DFT results

We ran HSE06 on a Zn–Fe defect pair (Zn_Si–Fe_i) in Si (silicon) (charge -1, spin 3/2, about C3v symmetry, nucleus: Si with 4 Si at 2.35 to 2.36 Å, 4.61 Å from the atom with the most spin, mean of 3 alike) and found that its Voronoi spin population of the atom is 0.005 electrons, its l = 0 projected spin population in the atom's PAW sphere is 0.001 electrons and its p-orbital spin population in the atom's PAW sphere is 0.003 electrons.
When an Al–O defect pair (Al_Si–O_i) in 4H-silicon carbide (4H polytype, charge 0, spin 1/2, on the quasi-cubic site of Si, about Cs symmetry, nucleus: Si with 1 O at 1.67 Å and 3 C at 1.83 to 1.85 Å, 2.63 Å from the atom with the most spin) is calculated with DD-PBE0 on HSE06 geometries, the Voronoi spin population of the atom is 0.015 electrons.